transition-state theory on r2SCAN+rVV10 predicts that the reaction O-H* + Ru(dmbd)(CO)3 → O-Ru(CO)3(dmbd·H)* (Ru(dmbd)(CO)3 = tricarbonyl(2,3-dimethylbutadiene)ruthenium) at a full inhibitor layer of trimethoxy(propyl)silane (bound by Si(nPr)(OMe)3 + H* → SiC5H13O2* + CH4O; 2.8 per nm²), less one molecule per cell, on amorphous SiO₂ with 4.1 OH/nm² (surface cell area 1.45 nm², p = 10 Pa) (remark: not checked against measurements; an unconfirmed saddle; one patch of a glass that a learned potential made; the product can fall back, so it assumes a further step that takes 1 s; the slab has a lower form; with estimated vibrations) has a log10 of net reaction events per site per second at 150 °C, disregarding competing reactions of -20.3, a log10 of net reaction events per site per second at 250 °C, disregarding competing reactions of -19.6 and a log10 of net reaction events per site per second at 350 °C, disregarding competing reactions of -19.1.